DFT results

InGaO3 (R3c, #161), (11-20) plane strained biaxially by +1.5% by PET-MAD-S 1.6+D3(BJ) (machine-learned potential) => E_strained − E_unstrained 4.647 meV per atom, mean in-plane stress σ_∥ (positive = tensile) 4.352 GPa
HfPtTi (Pnma), at 10 GPa by DFT (LDA) => DOS within ~0.4 eV of E_F 0.981 states/eV per atom
Pb4SSeTe2 (C2/m) by PET-OMat-S (machine-learned potential) => bulk elastic modulus 43 GPa
ZnCdPbO3 (P4mm, #99) by DFT (LDA) => volume per atom 14.6 A^3/atom
Zn4SSe3 (Pm, #6) by PBE0@PBE => calculated E_g^dir 3.284 eV
TiAl (P4/nmm), -1% uniaxial strain along [100] by DFT (r2SCAN) => wavenumber of the lowest-lying optical phonon at the Brillouin zone centre (negative if imaginary) 104.8 cm⁻¹
KCdBi (P4/nmm, #129) by SevenNet-0 (machine-learned potential) => Voigt–Reuss–Hill shear modulus 6.14 GPa, modulus of elasticity (Hill average) 15.92 GPa, elastic stiffness coefficient c11 19.96 GPa, elastic stiffness coefficient c12 8.32 GPa, elastic stiffness coefficient c13 10.46 GPa, elastic stiffness coefficient c33 19.01 GPa
Pb2Ge3Si7 (Cm) by SevenNet-l3i5 (machine-learned potential) => heat of formation 0.18 eV atom⁻¹
TaCd3 (Pm-3m, #221), (001) plane strained biaxially by -0.5% by DFT (PBEsol) => volume per atom 18.6 A^3/atom
ScInGaN3 (C2/m), on the lattice of ScInAlN3 by DFT (PBE) => calculated E_g 1.71 eV
NaZn2Al2 (I4/mmm, #139) by DFT (LDA) => unit cell dimension a 3.903 Å, unit-cell edge length c 11.91 Å, density 3.803 g/cm³, average nearest-neighbor distance 2.669 Å
rock-salt manganese(II) oxide (Fm-3m, #225) by DFT (PBEsol) (remark: not the ground state; doubtful) => DOS within ~0.2 eV of E_F 0.527 states/eV per atom
In3GaSe4 (Cm, #8), uniaxially strained by +3.6% along [010], zero transverse strain by PBE+D3(BJ) (remark: without LO-TO splitting) => highest-frequency Γ mode without LO–TO splitting 245 cm⁻¹
rock-salt LiBr (Fm-3m) by DFT (PBEsol) => calculated E_g 4.98 eV [observed: band gap 7.95 eV (NaCl structure)]
cubic strontium titanate, (001) plane strained biaxially by -4.5% by GW (G0W0 from PBE) => calculated E_g^dir 3.691 eV [observed: unstrained SrTiO3 (cubic perovskite, Pm-3m): smallest direct gap 3.75 eV (Γ-Γ)]
VCr2AlO6 (R3, #146), (0001) plane strained biaxially by +2% by PW91 (remark: not the ground state) => maximum spin magnetic moment on a single atom 2.917 μB
Y2Ge2O5 (P-3m1) by HSE06@PBE => calculated E_g 1.43 eV
NaHZnP2O7 (P-1, #2) by PBE+D3 (remark: doubtful: it includes the strain energy of another functional's geometry) => heat of formation -2.03 eV atom⁻¹
La2PbSnO6 (R-3, #148) by DFT (PBE) => calculated E_g 2.42 eV
TiHf2VSi4 (Pmmm) by MACE-MPA-0 (machine-learned potential) => volume per atom 15.5 A^3/atom
LuCoMnO4 (R3m, #160) by DFT (PBE) => volume per atom 12.2 A^3/atom
AgCu3Al (R3m) by DFT (PBE) => ρλ along the c-axis 11.15 10⁻¹⁶ Ω m²
WMoS2Se2, 2D sheet by hybrid DFT (HSE06) => calculated E_g 2.00 eV
YCrO3 (yttrium chromite) (R-3c, #167) by DFT (r2SCAN) => calculated E_g 2.52 eV
Sc3AlN (Pm-3m) by DFT (PBEsol) => bulk elastic modulus 117 GPa
Cd2ZnSeTe2 (Imm2, #44), (100) plane strained biaxially by +2% by DFT (PBE) => volume per atom 32.6 A^3/atom
Sc2AlN3 (P-3m1, #164), ordered, space group P-3m1, 17% unlike pairs by MACE-MPA-0 (machine-learned potential) => total energy with respect to the P-3m1 configuration with 33% unlike-atom pairs 15.43 meV per atom
VNb2CN2 (P3m1) by PET-MAD-S 1.6 (machine-learned potential) => wavenumber of the lowest-lying optical phonon at the Brillouin zone centre (negative if imaginary) 157.2 cm⁻¹
orthorhombic barium bromide (Pnma, #62) by DFT (PBEsol) => calculated E_g^dir 4.112 eV
AgCrS2 (silver chromium disulfide) (R3m, #160), uniaxially strained by +2% along [0001], zero transverse strain by DFT (r2SCAN) => net spin moment 0.75 μB per atom
GeSiCSn (Pmm2, #25) by DFT (PBEsol) => DOS within ~0.2 eV of E_F 0.289 states/eV per atom, mean carrier speed at the Fermi energy 8.111 10⁵ m/s
LaBaAlTiO6 (F-43m, #216) by DFT (PBE) (remark: doubtful) => electron effective mass m* 1.70 m₀